DFT results

monoclinic CuAl (C2/m) / r2SCAN meta-GGA / magnetic moment 0.0 μB/atom
trigonal TeS2 (P-3m1) / r2SCAN+D4 / magnetic moment 0.0 μB/atom
trigonal Cu2ScTiS4 (P3m1) / r2SCAN meta-GGA (remark: the magnetic order is undecided) / magnetic moment 0.1 μB/atom
monoclinic Ag4CoS3 (Cc) / r2SCAN+rVV10 / magnetic moment 0.0 μB/atom
monoclinic CaFeO3 / HSE06 hybrid DFT / magnetic moment 0.8 μB/atom
monoclinic In2Ta2O5 (C2/m) / r2SCAN meta-GGA (remark: the magnetic order is undecided) / magnetic moment 0.1 μB/atom
rhombohedral Hf3Au8In13 (R3m) / r2SCAN meta-GGA / magnetic moment 0.0 μB/atom
orthorhombic SrZn2MoN4 (Pmn21) / r2SCAN meta-GGA / magnetic moment 0.0 μB/atom
Lu2FeCoC2 (P-4m2) / r2SCAN meta-GGA / magnetic moment 0.0 μB/atom
orthorhombic GaHfN (Cccm) / r2SCAN meta-GGA / magnetic moment 0.0 μB/atom
monoclinic CoWO3(CO3) (P21/c) / r2SCAN+U+rVV10 / magnetic moment 0.0 μB/atom
trigonal SrMn2As2 (P-3m1) / r2SCAN meta-GGA / magnetic moment 0.0 μB/atom
orthorhombic Cs3Cu2O5 (Cmcm) / r2SCAN+U / magnetic moment 0.0 μB/atom
trigonal Sc2MoN4 (P3m1) / r2SCAN meta-GGA / magnetic moment 0.0 μB/atom
tetragonal HoOCl (P4/ncc) / r2SCAN+rVV10 (remark: 4f moments left out) / magnetic moment 0.0 μB/atom
orthorhombic BiAuO(SO4) (Pbca) / r2SCAN+rVV10 / magnetic moment 0.0 μB/atom
rhombohedral PtIn4 (R-3m) / r2SCAN meta-GGA / magnetic moment 0.0 μB/atom
hexagonal Mn2BN (P63/mmc) / r2SCAN meta-GGA / magnetic moment 0.0 μB/atom
trigonal Co2B2O3Se3 (P3) / r2SCAN+rVV10 (remark: the magnetic order is undecided) / magnetic moment 0.0 μB/atom
MnMoN (Pmn21) / r2SCAN meta-GGA / magnetic moment 0.0 μB/atom
NaInI4 (P212121) / r2SCAN+rVV10 / magnetic moment 0.0 μB/atom
orthorhombic BaSi2 (Pnma) / r2SCAN meta-GGA / magnetic moment 0.0 μB/atom
tetragonal HoMnPS (P4/nmm) / r2SCAN+rVV10 (remark: 4f moments left out) / magnetic moment 0.0 μB/atom
tetragonal ordered Zr0.5Ti0.5N (P4/mmm) / r2SCAN meta-GGA / magnetic moment 0.0 μB/atom
monoclinic Sc4Sb2S9 (C2/m) / r2SCAN+rVV10 / magnetic moment 0.0 μB/atom
CoRuBO5 (C2/c) / r2SCAN+U / magnetic moment 0.0 μB/atom
rhombohedral BaTi3O7 (R-3m) / r2SCAN+U / magnetic moment 0.0 μB/atom
monoclinic HfMo2O6 (P21/c) / r2SCAN+rVV10 / magnetic moment 0.0 μB/atom
BiVO4 (R3m) / r2SCAN meta-GGA / magnetic moment 0.0 μB/atom
hexagonal Al3NTe3 (P63/m) / r2SCAN+rVV10 / magnetic moment 0.0 μB/atom
triclinic Cu2RuS3 (P1) / r2SCAN+rVV10 / magnetic moment 0.0 μB/atom
orthorhombic CaReO3 (Pnma) / r2SCAN meta-GGA / magnetic moment 0.0 μB/atom